compound & case & method & remark & result \\
\hline
an isolated pair of neutral B and P atoms & lowest electronic state found, relative to the separate atoms & scalar-relativistic ωB97M-V & not checked against measurements & interaction energy at a separation of 0.07 Å 9753.7 eV; interaction energy at a separation of 0.1 Å 5798.4 eV; interaction energy at a separation of 0.125 Å 4078.5 eV; interaction energy at a separation of 0.15 Å 3018.4 eV; interaction energy at a separation of 0.2 Å 1838.1 eV; interaction energy at a separation of 0.25 Å 1217.9 eV \\
isolated neutral Cr–Cs atom pair & lowest electronic state found, relative to the separate atoms & scalar-relativistic LDA & not checked against measurements & interaction energy at a separation of 0.7 Å 642.8 eV; interaction energy at a separation of 0.8 Å 402.2 eV; interaction energy at a separation of 0.9 Å 259.1 eV; interaction energy at a separation of 1 Å 166.0 eV; interaction energy at a separation of 1.1 Å 107.8 eV; interaction energy at a separation of 1.2 Å 72.20 eV \\